{"formula": "Ce2 Li3 Pu1 S6", "sg": "C2/m", "xc": "DFT-HSE06", "theoretical minimum direct band gap [eV]": 2.56}
{"formula": "Sr2Cu9Al", "sg": "Cmmm", "xc": "DFT-r2SCAN", "shortest Cu–Cu distance [Å]": 2.48, "Cu–Al nearest-neighbor distance [Å]": 2.51, "Sr–Cu nearest-neighbor distance [Å]": 3.03}
{"formula": "Y3Pd2Pt", "sg": "P21/m", "xc": "DFT-r2SCAN", "mean Bader basin volume V_Bader of Y [Å^3]": 15.9, "mean Bader basin volume V_Bader of Pd [Å^3]": 27.5, "mean Bader basin volume V_Bader of Pt [Å^3]": 30.5}
{"formula": "tetragonal gadolinium molybdate", "xc": "DFT-r2SCAN", "m* of holes parallel to the (001) plane [m0]": 36}
{"formula": "Mn3 O6 V1", "sg": "Cmc21", "xc": "r²SCAN+U", "V–O nearest-neighbor distance [Å]": 1.71, "Mn–O nearest-neighbor distance [Å]": 1.91}
{"formula": "Ag3 Pd2 Sr1", "sg": "P6/mmm", "xc": "DFT-r2SCAN", "Pd 4d orbital occupancy per atom": 9.6, "normalized first moment of the occupied Pd 4d projected density of states about EF [eV]": -2.14, "Ag 4d orbital occupancy per atom": 9.9, "normalized first moment of the occupied Ag 4d projected density of states about EF [eV]": -4.72}
{"formula": "Al1 H1 O4 Si1", "sg": "P21/c", "expt.": "Al1 H1 O4 Si1 (pianlinite): refractive index = 1.539 (at 589 nm, single value)", "xc": "r²SCAN shifted to the HSE06 gap", "RI at 589 nm (vibration direction 27° from a)": 1.70, "refractive index at 589 nm for light polarized along b": 1.72, "refractive index (589 nm, 13° from c)": 1.72}
{"formula": "Cu1 Ge1 Ho1", "sg": "P63mc", "xc": "DFT-r2SCAN", "ΔHf [eV atom⁻¹]": -0.77}
{"formula": "Al2 Rh3 Zn1", "sg": "P4/mmm", "xc": "DFT-r2SCAN", "L* value": 76, "color coordinate a*": 0.00, "b* (CIELAB color)": 1, "metric chroma C*ab": 1}
{"formula": "Ge1 La2 Rh2", "sg": "C2/c", "xc": "DFT-r2SCAN", "La 5d partial density of states at the Fermi level per eV per La atom": 0.70, "La 4f partial density of states at the Fermi level per eV per La atom": 0.084, "Rh 4d partial density of states at the Fermi level per eV per Rh atom": 0.46, "Ge 4s partial density of states at the Fermi level per eV per Ge atom": 0.037, "Ge 4p partial density of states at the Fermi level per eV per Ge atom": 0.53}
{"formula": "C16H11Cl2NOS", "sg": "P-1", "xc": "r²SCAN+rVV10", "volume per atom [A^3/atom]": 10.9}
{"formula": "VRu3Si", "sg": "Cmcm", "xc": "DFT-r2SCAN", "R(450 nm) [%]": 61, "R(550 nm) [%]": 60, "R(633 nm) [%]": 60, "R(650 nm) [%]": 60}
{"formula": "Ag3 F6 Ni1", "sg": "P21/c", "xc": "r²SCAN+U", "E above hull [meV/atom]": 12, "crystal density [g/cm^3]": 6.16}
{"formula": "Cu2 O6 Rh1 Se1", "sg": "C2/c", "xc": "DFT-r2SCAN", "saturation magnetic polarisation Js [T]": 0.11, "spin polarization ratio at the Fermi level [%]": -100}
{"formula": "RbKCrS3", "sg": "C2/c", "xc": "r²SCAN+rVV10", "mean Bader basin volume V_Bader of Rb [Å^3]": 28.9, "mean Bader basin volume V_Bader of K [Å^3]": 21.0, "mean Bader basin volume V_Bader of Cr [Å^3]": 10.1, "mean Bader basin volume V_Bader of S [Å^3]": 32.5}
{"formula": "tungsten tetraboride", "sg": "P63/mmc", "xc": "DFT-r2SCAN", "ΔHf [eV atom⁻¹]": -0.24}
{"formula": "Cu4 La1 O8 Sr3", "sg": "Pmc21", "xc": "DFT-r2SCAN", "Pugh's ratio B/G": 2.30, "vl [km s⁻¹]": 5.53, "transverse wave speed cT [km s⁻¹]": 2.90, "Debye-averaged speed of sound [km s⁻¹]": 3.24, "Debye temperature θD [K]": 402, "minimum lattice thermal conductivity [W m-1 K-1]": 1.1}
{"formula": "Mg5AgIn6", "sg": "Immm", "xc": "DFT-r2SCAN", "volume per atom [A^3/atom]": 22.2}
{"formula": "Ti2Cr3Si", "sg": "R-3m", "xc": "DFT-r2SCAN", "L* value": 82, "color coordinate a*": -2, "b* (CIELAB color)": 5, "metric chroma C*ab": 5}
{"formula": "C6H10N18O2", "sg": "P-1", "xc": "r²SCAN+rVV10 shifted to the HSE06 gap", "long-wavelength refractive index": 1.78, "ε_inf": 3.17, "refractive index at 589 nm": 1.83, "double refraction at long wavelengths": 0.443, "birefringence value (Δn) at λ = 589 nm": 0.510, "Abbe's number": 20}
{"formula": "Al6 Au2 Ga1", "sg": "Immm", "xc": "DFT-r2SCAN", "N(EF) [per eV per atom]": 0.18}
{"formula": "Ag2 La3", "sg": "I4/mmm", "xc": "DFT-r2SCAN", "modulus of rigidity [GPa]": 19.8, "Young's modulus [GPa]": 50.8, "negative ratio of transverse to axial strain": 0.28, "crystal density [g/cm^3]": 6.99, "incompressibility K [GPa]": 39.1, "universal anisotropy index A^U": 0.24}
{"formula": "Ac1 La5 N6", "sg": "C2/m", "xc": "r²SCAN shifted to the HSE06 gap", "refractive index (589 nm, nearly ⊥ bc plane)": 2.63, "refractive index at 589 nm for light polarized along b": 2.64, "refractive index (589 nm, 3° from c)": 2.65}
{"formula": "Ga2 Ta8 V1", "sg": "C2/m", "xc": "DFT-r2SCAN", "Ta–V nearest-neighbor distance [Å]": 2.70, "Ta–Ga nearest-neighbor distance [Å]": 2.72, "shortest Ta–Ta distance [Å]": 2.73}